formula	system	theory	remark	result
Ru(0001), with a quarter layer of O in hcp hollows (2×2)	band of the C-H stretch of CH3 bonded to N (the 3rd highest in wavenumber of 3 such; one mode per cell) at the reacting site after the step Ti(NMe2)4 → Ti(NMe2)3* + NMe2*, 1.0 nm² cell	r2SCAN+rVV10	the product may have lower forms	mean length of the bonds involved in the stretch 1.126 Å; bond-parallel Cartesian force constant k<sub>∥</sub> between the two bonded atoms 20.5 eV/Å²
β-phase Si<sub>3</sub>N<sub>4</sub> (0001) surface with areal densities of 6.0 NH<sub>2</sub>/nm² and 6.0 NH/nm²	band of the Hf-N stretch of NH bonded to Hf and N (mixed with the rock of NH2 bonded to Hf and Si; one mode per cell) at the reacting site after the step N-HfCl3* + N2H4 → N-HfCl2(NHNH2)* + HCl (earlier: HfCl4 binds at N-H and loses Cl as HCl), cell area 1.5 nm²	rev-vdW-DF2	the product may have lower forms	mean length of the bonds involved in the stretch 2.154 Å